Within scalar-relativistic r2SCAN, an isolated pair of neutral Cl and Se atoms (lowest electronic state found, spin-unrestricted) is found to have a ⟨S²⟩ at 0.2 Å of 3.76, a ⟨S²⟩ at 0.25 Å of 3.75, a ⟨S²⟩ at 0.3 Å of 3.75, a ⟨S²⟩ at 0.35 Å of 3.76, a ⟨S²⟩ at 0.4 Å of 3.76 and a ⟨S²⟩ at 0.45 Å of 3.76.
The V_Si–B complex in orthorhombic titanium disilicide (Fddd) (B coordinated by 3 Si and 3 Ti) was studied in r2SCAN+rVV10 on rescaled r2SCAN geometries (remark: not checked against measurements), where its interstitial B–vacancy binding energy without zero-point correction (positive = attractive) equals 1.34 eV and its zero-point-corrected vacancy binding energy E_bind of interstitial B (ZPE from r2SCAN, positive when binding is favorable) equals 1.35 eV.
Within r2SCAN+rVV10, the etch step (*Si)2(*SiH)Si(OH) + H2O(g) → (*Si)2Si(OH)2 + *SiH2 (H2O breaking the Si-Si dimer bond) on Si(100) 2×1 with each dimer OH-capped on one atom and H-capped on the other, the OH-capped atoms all on the same side of the row (surface unit cell of 1.18 nm²) (remark: this method missed its lab check on barriers) is found to have an intrinsic activation energy (relative to the adsorbed reactant) of 1.45 eV, a transition state energy with respect to the separated reactants of 0.79 eV and a reverse barrier of 1.83 eV.
Within transition-state theory on r2SCAN+rVV10, (ethylcyclopentadienyl)(pyrrolyl)ruthenium adsorbed on β-Si3N4(0001) with 6.0 OH and 6.0 NH per nm² (1.50 nm² cell, gas at 10 Pa) (remark: not checked against measurements; the slab has a lower form) is found to have a lg θ_eq for molecular adsorption at 250 °C, with no reactions considered of -4.8.
Within LDA on r2SCAN+rVV10 geometries, a substrate-free Hf₀.₅Zr₀.₅O₂ film with a thickness of 4 cation layers, cut parallel to the (001) plane of the polar Pca21 crystal (2 F in place of one O at a substitution density of 2 per 26 Å² on each surface, polar axis [001], Hf and Zr occupying alternate planes, face polarity assigned from the original cut) (remark: not checked against measurements; the film left that phase as it relaxed, and what it became depends on the search) is found to have a surface excess energy per unit area, averaged over the top and bottom surfaces and referenced to the crystal and free HF and H₂O at 0 K of -1.549 J m-2, an E_rel w.r.t. bulk monoclinic P21/c, HF(g) and H₂O(g) at 0 K of -595.3 meV per cation and an E_vac at the face with positive polarisation charge referenced to E_vac at the face with negative polarisation charge of 0.00 eV.
Within r2SCAN, an O atom (bonded to 2 In, 1 Ga and 1 Zn; 2.62 Å from the defect) at interstitial H (charge +1; as a hydroxyl; nearest metals Ga at 2.4 Å, In at 2.6 Å, In at 2.7 Å, In at 2.8 Å and In at 3.1 Å) in amorphous 2:1:3 indium-gallium-zinc oxide (remark: not checked against measurements; a learned potential made the glass; without the cell's charged background, about 0.2 eV higher per unit of positive charge; with the core hole its sign may differ) is found to have an initial-state O 1s core-level binding energy shift relative to the O average in the defect-free film of 0.52 eV and an initial-state contribution to the O 1s binding energy shift, referenced to the same atom with no defect present of 0.08 eV.
EtOH adsorbed on bare β-Mo2N(001) (adsorbed as the whole molecule, 0.69 per square nanometre) was studied in rev-vdW-DF2 (remark: the surface is metastable, as it has a lower form), where its shortest O(adsorbate)-Mo(surface) bond length equals 2.27 Å.
Within r2SCAN, a Si vacancy near the interface of pseudomorphic Si0.75Ge0.25 on Si(001) (0.7 Å into the Si0.75Ge0.25 from interface 1, at a site bonded to 1 Ge + 3 Si) (remark: one site in one model; shallow levels aren't counted) is found to have a thermodynamically stable charge state for E_F at the Si₀.₇₅Ge₀.₂₅ valence band maximum of 0.00 e and a stable charge state for the Fermi level at the Si₀.₇₅Ge₀.₂₅ conduction band minimum of -2 e.
Within PBEsol on HSE06 geometries, Ge on the Si site adjacent to C on the Si site in α-quartz silica (charge -1, spin 1/2, about C1 symmetry, nucleus: Si with 4 O at 1.58 to 1.63 Å, 3.25 Å from the atom with the most spin) (remark: this charge is never the stable one; the isotropic part lacks core polarization) is found to have an A_iso(²⁹Si) of -35.8 MHz and an anisotropic part b of the silicon-29 hyperfine interaction (where A∥ = a + 2b) of -1.50 MHz.
Within rev-vdW-DF2//r2SCAN+rVV10, the reaction HfCl4 → HfCl3* + Cl* at a full inhibitor layer of butanethiol (bound by BuSH + OH* → C4H9S* + H2O; 5.2 per nm²) on amorphous InGaZnO₄ film surface with an areal OH density of 6.9/nm² (1.16 nm² surface unit cell) (remark: not checked against measurements; a surface atom is drawn up, over an unknown barrier; one patch of a glass that a learned potential made; the slab has a lower form; the top may be a constrained point on the way into the layer) is found to have an E_TS relative to the separated reactants of 0.92 eV and an E_TS(inhibited) − E_TS(uninhibited), each at its best site of 2.43 eV.
W-doped In₂O₃ (Ia-3, 6.25% of In sites substituted, 1.9×10²¹ cm⁻³) (periodic neutral impurity centers of point group 2, first coordination shell of 6 O, pristine r2SCAN lattice vectors, non-SOC calculation) was studied in TASK on r2SCAN geometries (remark: the same calculation in HSE06 missed its lab check; another form is close in energy, and other methods may prefer it), where its theoretical shift in bandgap energy from the undoped to the doped crystal (host-like band edges) equals 0.098 eV.
Within PBEsol, a fully strained (unrelaxed in-plane) epitaxial Ag layer on Re(0001) (remark: the same calculation in r2SCAN+rVV10 missed its lab check on wetting) is found to have a formation energy per atom of monolayer 1 relative to the unstrained bulk metal (negative = wetting) of -0.28 eV, a per-atom energy of added monolayer 2 with the unstrained bulk metal as zero of -0.01 eV, a per-atom energy of added monolayer 3 with the unstrained bulk metal as zero of 0.01 eV, a change in surface energy on adding the first monolayer, relative to the bulk metal of -0.67 J m-2, an adsorption energy per atom of the first monolayer, free-atom reference (positive = exothermic) of 3.36 eV and a burial energy per atom of the first monolayer, below the substrate's top layer of 1.65 eV.